First-principles data

| crystal | space group | case | method | remark | result |
|---|---|---|---|---|---|
| tetragonal AlInCu2Se4 | I-42m, #121 | point defect N_Se | DD-RSH-CAM | - | transition level above valence band (0/-1) 1.02 eV; transition level below conduction band (0/-1) 0.68 eV |
| TiO2-II | Pbcn | Ti vacancy | HSE06 | - | transition level above valence band (+2/+1) 0.18 eV; transition level below conduction band (+2/+1) 4.01 eV; transition level above valence band (+1/-4) 1.59 eV; transition level below conduction band (+1/-4) 2.60 eV |
| Sr2AlNbO6 | Fm-3m | Ti on Nb's site | r²SCAN with HSE06 band edges | - | transition level above valence band (0/-1) 0.77 eV; transition level below conduction band (0/-1) 3.74 eV |
| zinc-blende InP | F-43m | In vacancy | HSE06 | v_In(0) can rearrange into a lower defect; the host may rearrange around v_In(0); v_In can rearrange into a lower defect | transition level above valence band (0/-1) 0.62 eV; transition level below conduction band (0/-1) 0.73 eV |